Simulation summary

Crystal & Space group & Method & Result \\
\hline
Li4Ge3SiO10 & P1 & r²SCAN & stiffness matrix element C$_{44}$ 34.7 GPa; stiffness matrix element C$_{55}$ 30.0 GPa; stiffness matrix element C$_{66}$ 41.6 GPa; stiffness matrix element C$_{14}$ 0.1 GPa; stiffness matrix element C$_{15}$ -1.4 GPa; stiffness matrix element C$_{16}$ -0.5 GPa \\
Sc3Zr & Pmmn & r²SCAN & stiffness matrix element C$_{44}$ 34.1 GPa; stiffness matrix element C$_{55}$ 36.9 GPa; stiffness matrix element C$_{66}$ 34.7 GPa \\
SrWO$_4$ & P2$_1$/c, monoclinic & r²SCAN & stiffness matrix element C$_{11}$ 103 GPa; stiffness matrix element C$_{12}$ 18.6 GPa; stiffness matrix element C$_{13}$ 26.6 GPa; stiffness matrix element C$_{22}$ 112 GPa; stiffness matrix element C$_{23}$ 39.2 GPa; stiffness matrix element C$_{33}$ 109 GPa \\
Y$_2$NiZn & P2$_1$/m, monoclinic & r²SCAN & stiffness matrix element C$_{46}$ 1.2 GPa \\